Simulation summary

formula & symmetry & functional & static permittivity \\
\hline
MgNiP$_2$O$_7$ & C2, no. 5 & r2SCAN+U, with HSE06's ε∞ & 8.3 \\